Simulation summary

When F on O's site in amorphous InGaZnO4 of low density (5.24 g/cm³) (charge -1, as a fluoride ion, with two electrons trapped near it, with F bonded to Zn at 2.03 Å, In at 2.11 Å) is calculated with r²SCAN (remark: a learned potential made the glass), the highest harmonic frequency from a partial Hessian of the defect atoms only is 403 cm^-1 and the Bader charge of that F is -0.80 e. We ran r²SCAN on fluorine interstitial defect in a-In-Ga-O, In/Ga = 1/1 (charge state -1, F⁻ ion bound to one Ga at 1.97 Å and one In at 2.24 Å) (remark: a learned potential made the glass) and found that its highest harmonic frequency from a partial Hessian of the defect atoms only is 384 cm^-1 and its Bader charge of that F is -0.80 e.